{"formula": "gas-phase proton-transfer reaction HfCl4 + H2O2 → Hf(OOH)Cl3 + HCl", "xc": "ωB97X-D3(BJ)", "Δ_rS(298 K, 1 bar) [J/(mol K)]": -2.1, "zero-point energy correction to the reaction enthalpy [kJ mol⁻¹]": -9.0}
{"formula": "reaction HfF4(g) + Si2H6(g) → Hf(SiH3)F3(g) + SiH3F(g)", "xc": "ωB97X-D3(BJ)", "Δ_rS(298 K, 1 bar) [J/(mol K)]": 18.7, "zero-point energy correction to the reaction enthalpy [kJ mol⁻¹]": 1.1}
{"formula": "gas-phase oxidative addition Ru(C2H5)Cp(CO) + CH3CH2I → Ru(C2H5)2CpI(CO)", "xc": "ωB97X-D3(BJ)", "Δ_rS(298 K, 1 bar) [J/(mol K)]": -197.6, "zero-point energy correction to the reaction enthalpy [kJ mol⁻¹]": 12.6}
{"formula": "reaction Ga(CH3)3(g) + Si2H6(g) → Ga(SiH3)(CH3)2(g) + SiH3CH3(g)", "xc": "ωB97X-D3(BJ)", "Δ_rS(298 K, 1 bar) [J/(mol K)]": 12.9, "zero-point energy correction to the reaction enthalpy [kJ mol⁻¹]": 2.8}
{"formula": "gas-phase proton-transfer reaction ZrCl4 + H2O2 → Zr(OOH)Cl3 + HCl", "xc": "ωB97X-D3(BJ)", "Δ_rS(298 K, 1 bar) [J/(mol K)]": -1.8, "zero-point energy correction to the reaction enthalpy [kJ mol⁻¹]": -9.0}
{"formula": "bimolecular gas-phase insertion step SiCl2 + PtCl2(CO)2 → Pt(SiCl3)Cl(CO)2", "xc": "ωB97X-D3(BJ)", "Δ_rS(298 K, 1 bar) [J/(mol K)]": -170.6, "zero-point energy correction to the reaction enthalpy [kJ mol⁻¹]": 5.5}
{"formula": "the gas-phase reaction H2O + SiH(OSiH3)3 → H2 + Si(OH)(OSiH3)3", "case": "second reactant: a molecular model of a hydride; surface modeled: silica", "xc": "ωB97X-D3(BJ)", "Δ_rS(298 K, 1 bar) [J/(mol K)]": -12.5, "zero-point energy correction to the reaction enthalpy [kJ mol⁻¹]": -15.6}
{"formula": "gas-phase proton-transfer reaction IrH(CO)4 + HCl → IrCl(CO)4 + H2", "xc": "ωB97X-D3(BJ)", "Δ_rS(298 K, 1 bar) [J/(mol K)]": -22.7, "zero-point energy correction to the reaction enthalpy [kJ mol⁻¹]": -10.0}
{"formula": "abstraction reaction MoOF4 + SiH3 → MoOF3 + SiH3F in the gas phase", "xc": "ωB97X-D3(BJ)", "Δ_rS(298 K, 1 bar) [J/(mol K)]": 35.0, "zero-point energy correction to the reaction enthalpy [kJ mol⁻¹]": 5.8}
{"formula": "formation of CoH(CH3O)(CO)2(NO) from Co(CO)2(NO) and CH3OH by gas-phase oxidative addition", "xc": "ωB97X-D3(BJ)", "remark": "spin-contaminated; a species has a lower, rearranged form; the path may end in a higher isomer of the product", "Δ_rS(298 K, 1 bar) [J/(mol K)]": -154.6, "zero-point energy correction to the reaction enthalpy [kJ mol⁻¹]": -6.9}
{"formula": "the gas-phase protolysis TiF4 + (CH3)2NNH2 → Ti(CH3N(CH3)NH)F3 + HF", "xc": "ωB97X-D3(BJ)", "Δ_rS(298 K, 1 bar) [J/(mol K)]": -16.0, "zero-point energy correction to the reaction enthalpy [kJ mol⁻¹]": -10.0}
{"formula": "the gas-phase reaction HfCpCl3 + SiH(NH2)3 → HfHCpCl2 + SiCl(NH2)3", "case": "second reactant: a molecular model of a hydride on nitride; surface modeled: silicon nitride", "xc": "ωB97X-D3(BJ)", "Δ_rS(298 K, 1 bar) [J/(mol K)]": -4.0, "zero-point energy correction to the reaction enthalpy [kJ mol⁻¹]": -3.5}
{"formula": "the gas-phase oxidative addition RhH(CO)3 + H2 → RhH3(CO)3", "xc": "ωB97X-D3(BJ)", "Δ_rS(298 K, 1 bar) [J/(mol K)]": -129.2, "zero-point energy correction to the reaction enthalpy [kJ mol⁻¹]": 18.9}
{"formula": "gas-phase proton-transfer reaction Rh(CH2CHCH2)(CO)2 + N2H4 → Rh(NH2NH)(CO)2 + CH3CHCH2", "xc": "ωB97X-D3(BJ)", "Δ_rS(298 K, 1 bar) [J/(mol K)]": 17.3, "zero-point energy correction to the reaction enthalpy [kJ mol⁻¹]": -0.3}
{"formula": "vapor-phase conversion of SiF4 and AlCl3 into SiClF3 and AlCl2F by exchange of ligands", "xc": "ωB97X-D3(BJ)", "Δ_rS(298 K, 1 bar) [J/(mol K)]": 21.2, "zero-point energy correction to the reaction enthalpy [kJ mol⁻¹]": -1.0}
{"formula": "vapor-phase conversion of MoOCl4 and SiH(CH3)3 into MoH(O)Cl3 and SiCl(CH3)3 by exchange of ligands", "xc": "ωB97X-D3(BJ)", "Δ_rS(298 K, 1 bar) [J/(mol K)]": 16.5, "zero-point energy correction to the reaction enthalpy [kJ mol⁻¹]": 0.8}